compound	system	method	remark	isotropic part of the 89Y hyperfine tensor at the atom with the largest spin, charge state -2 [MHz]
H interstitial near the amorphous Y₂O₃/amorphous SiO₂ interface	depth 5.6 Å in amorphous Y₂O₃ measured from interface 2, bonds to 1 O and 1 Y in the +1 charge state and to 4 Y in the -2 state	DFT-HSE06	one site in one model; its depth differs with its charge; this method missed its lab check	-87.9